Sr₂MgCu₂Zn (No. 72) was studied in DFT-r2SCAN, where its width of hyperbolic range equals 0.00 eV and its mean interband ε2 from 800 to 2500 nm equals 31.
LaZnGa₂ (No. 63) was studied in DFT-r2SCAN, where its width of hyperbolic range equals 0.00 eV and its mean interband ε2 from 800 to 2500 nm equals 36.
Within DFT-r2SCAN, Sr₂Pt₃InSn₄ (No. 115) is found to have a width of hyperbolic range of 0.00 eV and a mean interband ε2 from 800 to 2500 nm of 27.
Sr₃Ni₄Sn₄ (No. 71) was studied in DFT-r2SCAN, where its width of hyperbolic range equals 0.00 eV and its mean interband ε2 from 800 to 2500 nm equals 28.
Within DFT-r2SCAN, Sr₂Pt₆SiB (No. 166) is found to have a width of hyperbolic range of 0.00 eV and a mean interband ε2 from 800 to 2500 nm of 33.
Within DFT-r2SCAN, MgNi₃P₂ (No. 12) is found to have a width of hyperbolic range of 0.00 eV and a mean interband ε2 from 800 to 2500 nm of 32.
Within DFT-r2SCAN, Pd₃Zn₇ (No. 12) is found to have a width of hyperbolic range of 0.00 eV and a mean interband ε2 from 800 to 2500 nm of 22.
Within DFT-r2SCAN, Sr₂Mg₄Zn₃Ga (No. 115) is found to have a width of hyperbolic range of 0.00 eV and a mean interband ε2 from 800 to 2500 nm of 38.
Pt₄AuZn₁₀ (No. 166) was studied in DFT-r2SCAN, where its width of hyperbolic range equals 0.00 eV and its mean interband ε2 from 800 to 2500 nm equals 34.
Within DFT-r2SCAN, MgAg₄ (No. 71) is found to have a width of hyperbolic range of 0.00 eV and a mean interband ε2 from 800 to 2500 nm of 23.
Nb₆WMo (No. 38) was studied in DFT-r2SCAN, where its width of hyperbolic range equals 0.00 eV and its mean interband ε2 from 800 to 2500 nm equals 24.
V₆CrSi (No. 38) was studied in DFT-r2SCAN, where its width of hyperbolic range equals 0.00 eV and its mean interband ε2 from 800 to 2500 nm equals 54.
Within DFT-r2SCAN, MgRh₅Al₆ (No. 71) is found to have a width of hyperbolic range of 0.00 eV and a mean interband ε2 from 800 to 2500 nm of 39.
Within DFT-r2SCAN, BaCuF₆ (No. 166) is found to have a width of hyperbolic range of 0.52 eV and a mean interband ε2 from 800 to 2500 nm of 0.80.
La₂MgZn₄Al₃ (No. 115) was studied in DFT-r2SCAN, where its width of hyperbolic range equals 0.00 eV and its mean interband ε2 from 800 to 2500 nm equals 27.
SnP₂ (No. 65) was studied in DFT-r2SCAN, where its width of hyperbolic range equals 0.00 eV and its mean interband ε2 from 800 to 2500 nm equals 7.2.
Within DFT-r2SCAN, LaHf5 (P-62m) is found to have a width of hyperbolic range of 0.00 eV and a mean interband ε2 from 800 to 2500 nm of 54.
LaY2Ni2 (C2/c) was studied in DFT-r2SCAN, where its width of hyperbolic range equals 0.00 eV and its mean interband ε2 from 800 to 2500 nm equals 37.
Ca3Ni2Zn7 (R-3m) was studied in DFT-r2SCAN, where its width of hyperbolic range equals 0.00 eV and its mean interband ε2 from 800 to 2500 nm equals 48.
Ca₂MgNi₃Ge₄ (No. 115) was studied in DFT-r2SCAN, where its width of hyperbolic range equals 0.00 eV and its mean interband ε2 from 800 to 2500 nm equals 31.
Within DFT-r2SCAN, Ti₂TaW (No. 74) is found to have a width of hyperbolic range of 0.00 eV and a mean interband ε2 from 800 to 2500 nm of 38.
Within DFT-r2SCAN, Ca2PtAu3Ge4 (P-4m2) is found to have a width of hyperbolic range of 0.00 eV and a mean interband ε2 from 800 to 2500 nm of 34.
BaNi₂Rh (No. 166) was studied in DFT-r2SCAN, where its width of hyperbolic range equals 0.00 eV and its mean interband ε2 from 800 to 2500 nm equals 40.
Pd₇GaP₂ (No. 139) was studied in DFT-r2SCAN, where its width of hyperbolic range equals 0.00 eV and its mean interband ε2 from 800 to 2500 nm equals 31.
Within DFT-r2SCAN, MgPt₄CuAl₂ (No. 166) is found to have a width of hyperbolic range of 0.00 eV and a mean interband ε2 from 800 to 2500 nm of 14.
YPtGa (Pnma) was studied in DFT-r2SCAN, where its width of hyperbolic range equals 0.00 eV and its mean interband ε2 from 800 to 2500 nm equals 38.
Within DFT-r2SCAN, BaNiAs₂ (No. 63) is found to have a width of hyperbolic range of 0.00 eV and a mean interband ε2 from 800 to 2500 nm of 25.
YbCu4Al8 (I4/mmm) was studied in DFT-r2SCAN, where its width of hyperbolic range equals 0.00 eV and its mean interband ε2 from 800 to 2500 nm equals 55.
Within DFT-r2SCAN, SrNb3S6 (P63/mcm) is found to have a width of hyperbolic range of 0.36 eV and a mean interband ε2 from 800 to 2500 nm of 0.02.
IrPdZn6 (Pmm2) was studied in DFT-r2SCAN, where its width of hyperbolic range equals 0.00 eV and its mean interband ε2 from 800 to 2500 nm equals 36.
CaAu₄Ga₄ (No. 137) was studied in DFT-r2SCAN, where its width of hyperbolic range equals 0.00 eV and its mean interband ε2 from 800 to 2500 nm equals 51.
Sr₂Pd₆AuSb (No. 12) was studied in DFT-r2SCAN, where its width of hyperbolic range equals 0.00 eV and its mean interband ε2 from 800 to 2500 nm equals 28.